Calculated properties

formula; case; method; remark; result
H-covered Ge(001)-2×1, with its top layer of Si; "band of the bend of SiH bonded to two Ge (mixed with the bend of H bonded to two Si; the lower in wavenumber of 2 such; one mode per cell) at the reacting site after the step H* + H* → H2(g) (with both atoms from the first of two neighbouring top atoms that aren't dimerised (SiH-H and SiH-H); each site atom also has an outer H), 2.6 nm² cell"; r2SCAN+rVV10; "not checked against measurements; the product may have lower forms"; absolute IR intensity A per cell (E-field perpendicular to the surface) 0.0 km/mol
amorphous HfOF2; ligand transfer F* + Sn(acac)2 → acac* + SnF(acac), which hands acac to a top Hf atom (originally bonded to 6 F), 1.39 nm² cell; RPBE//r2SCAN+rVV10; "r2SCAN+rVV10 missed its lab check on barriers; a lower path may exist; a more strongly bound state lies off this path; one site of one small amorphous model"; maximum energy climb along the path through desorption, from any state to a later one 0.41 eV
hydroxylated monoclinic ZrO2(-111), with 4.5 bridging OH per nm²; Si atom (bonded to 2 H and 2 I, and to 2 O of the surface) of intact adsorbed SiH2I2, coverage 0.75 per nm²; r2SCAN ΔSCF on r2SCAN+rVV10 geometries; "not checked against measurements; at best metastable, as a reacted form is lower; a bond of the surface opens"; "Si 2p3/2 CLS (reference: Si bonded to 2 H and 2 I in SiH2I2 gas) -2.05 eV; Si 2p3/2 core-level shift in the initial-state approximation, referenced to Si with 2 H and 2 I bonded neighbours in gaseous SiH2I2 -0.78 eV; relaxation part of the Si 2p3/2 XPS chemical shift relative to silicon bonded to 2 hydrogen and 2 iodine atoms in gas-phase SiH2I2 -1.27 eV"
hydroxylated α-Al2O3(0001) (15.3 bridging OH/nm²); band of the Al-O stretch of OH bonded to two Al (5 modes per cell) at the reacting site before the step O-H* + O-HfCl3* → (O)2HfCl2* + HCl (earlier: HfCl4 binds at O-H and loses Cl as HCl), slab model with a cell area of 1.4 nm²; DFT-PBEsol; -; ⟨d⟩ of the stretching bonds 1.813 Å
Al(CH3)2 adsorbed on the Al/Ni-terminated (110) surface of NiAl at an acetylacetonate precoverage of 2.4 nm⁻²; 1.64 nm² cell, acac: acetylacetonate; RPBE//rev-vdW-DF2; the same calculation in rev-vdW-DF2 missed its lab check on clean surfaces; formation energy E_f with respect to solid aluminum and gaseous CH4 and H2 1.24 eV
β-Si3N4(0001) with respective NH2 and NH surface densities of 6.0 and 6.0 nm⁻²; reaction NH2* + H2O2 → OOH* + NH3 (surface group's replacement), computational cell spanning 1.50 nm^2; rev-vdW-DF2//r2SCAN+rVV10; not checked against measurements; "initial-state adsorption energy ΔE_ads (negative if energetically favourable) -0.64 eV; net energy change from isolated reactants to isolated products -0.40 eV; reaction energy from separated reactants to separated products at the most favorable site found -0.69 eV; pre-desorption reaction energy E_rxn (vs. separated reactants) -0.68 eV; desorption energy of the gas-phase product 0.28 eV"
reaction RhCl3* → RhCl2* + Cl* on Si-terminated MnP-type RhSi(011) (axes b < a < c) precovered with 7.6 Cl per nm²; periodic surface cell of 1.58 square nanometres; r2SCAN+rVV10//rev-vdW-DF2; "the same calculation in rev-vdW-DF2 missed its lab check on clean surfaces' barriers; the layer rearranges into a higher form than its reference, and a lower one may exist"; ΔETS relative to the clean surface (gas-phase reference for both) 1.95 eV
P21/c monoclinic ZrO2 with cation-site Al (6.25%) and anion-site H (3.12%); σ = 0, single SQS configuration, Zr30Al2O62H2; DFT-PBEsol; not checked against measurements; orientationally averaged ε∞ 5.23
clean strained-Ge (001) surface (2×1, −3.0% in-plane strain); neutral Sb atom on Ge's site, 1.20 nm² simulation cell; r2SCAN+rVV10; "this method missed its lab check; includes a rearrangement of the surface; the reference has a trapped carrier, so it depends on that one's depth"; E_seg(9→1), top layer, negative = favourable -1.78 eV
wurtzite zinc oxide; palladium at the zinc position (Pd_Zn), 1 × 10^20 defects per cm^3, each with charge +1 and 3 unpaired electrons, no phonon scattering by free carriers; HSE06 (partly with r2SCAN force constants) + T-matrix and Boltzmann transport; "the same calculation in r2SCAN missed its lab check on dopants that give free carriers; the defect's scattering is probably a little low; leaves out scattering by the defect's spin or reorientation"; "in-plane (⊥ c) lattice thermal conductivity at 300 K 39.1 W/(m K); lattice thermal conductivity along the c axis at 300 K 39.9 W/(m K)"
atomic H adsorbed on Ni/Si-terminated NiSi(111) precovered with 1.9 (EtCp) per nm²; 1.54 nm² cell; r2SCAN+rVV10//rev-vdW-DF2; the same calculation in rev-vdW-DF2 missed its lab check on clean surfaces; H2(g)-referenced formation energy -0.73 eV
tetragonal strontium titanate; aluminum at the titanium position (Al_Ti), total spin moment of 2 μB in the +1 charge state and 1 μB in the 0 charge state; HSE06 + one-dimensional multiphonon theory; "one charge is never the lowest (negative U); depends on the cell's size; may include a distortion of the host itself; from an extrapolated curve; other routes probably dominate; such values missed their lab check badly, and real capture can be far faster"; "electron-capture cross section of the +1 charge state at 300 K, direct multiphonon process 1.2e-22 cm²; electron-capture cross section of the +1 charge state at 150 K, direct multiphonon process 1.4e-23 cm²; electron-capture cross section of the +1 charge state at 450 K, direct multiphonon process 1.1e-21 cm²; electron capture coefficient Cn at 300 K by direct multiphonon capture, initial charge state +1 1.4e-15 cm³/s; apparent activation energy for thermally activated electron capture, from σn(T) near 300 K, capture at charge +1 0.12 eV"